{"compound": "Hg2WSe2", "space_group": "R3m", "method": "HSEsol", "net spin moment [μB per atom]": 0.0}